DFT results

PBE predicts that ordered In0.25Ga0.75Sb in Pmm2 (applied [001]–[100] shear of +3.6%) has a nearest-neighbor distance averaged over all atoms of 2.702 angstrom, a shortest Ga–neighbor distance in the first coordination shell of 2.682 angstrom and a first-shell Ga bond distance (max.) of 2.732 angstrom.

PBEsol gives ordered GaAs0.8Sb0.2 in Imm2 ((010) biaxial strain, ε∥ = +1.5%, ε⊥ = 0) a nearest-neighbor distance averaged over all atoms of 2.486 angstrom, a shortest As–neighbor distance in the first coordination shell of 2.467 angstrom and a first-shell As bond distance (max.) of 2.506 angstrom.

PBEsol gives an atomically thin sheet of BiSBr (bismuth sulfide bromide) (-0.75% in-plane biaxial strain) a nearest-neighbor distance averaged over all atoms of 2.819 angstrom, a geometric thickness (center to center of the outermost atoms) of 6.549 angstrom, a shortest Bi–neighbor distance in the first coordination shell of 2.783 angstrom and a first-shell Bi bond distance (max.) of 2.891 angstrom.

PBE predicts that an atomically thin sheet of FeSe (iron(II) selenide) (uniaxial strain of +1% parallel to the shortest primitive vector) (remark: doubtful) has a nearest-neighbor distance averaged over all atoms of 2.308 angstrom, a geometric thickness (center to center of the outermost atoms) of 2.781 angstrom, a shortest Se–neighbor distance in the first coordination shell of 2.308 angstrom, a first-shell Se bond distance (max.) of 2.316 angstrom and a resulting in-plane strain in the transverse direction of -0.371 %.

PBEsol predicts that an atomically thin sheet of Bi3 Sb1 Te6 (+2.4% in-plane biaxial strain) has a nearest-neighbor distance averaged over all atoms of 3.058 angstrom, a geometric thickness (center to center of the outermost atoms) of 7.290 angstrom, a shortest Sb–neighbor distance in the first coordination shell of 2.957 angstrom and a first-shell Sb bond distance (max.) of 3.211 angstrom.

PBE gives Al5 Co4 Ni1 in P4/m ((001) biaxial strain, ε∥ = -3.6%, ε⊥ = 0) a nearest-neighbor distance averaged over all atoms of 2.419 angstrom, a shortest Al–neighbor distance in the first coordination shell of 2.416 angstrom and a first-shell Al bond distance (max.) of 2.862 angstrom.

PBEsol gives Pd3 Rb2 S4 in Fmmm (with the lattice vectors of Rb2Pt3S4) a nearest-neighbor distance averaged over all atoms of 2.592 angstrom and an average of the 4 shortest interatomic distances from the Pd site of 2.352 angstrom.

PBEsol predicts that Na1 Nb1 S2 in P63/mmc ((11-20) biaxial strain, ε∥ = +3%, ε⊥ = 0) has a nearest-neighbor distance averaged over all atoms of 2.598 angstrom, a shortest Nb–neighbor distance in the first coordination shell of 2.501 angstrom and a first-shell Nb bond distance (max.) of 2.524 angstrom.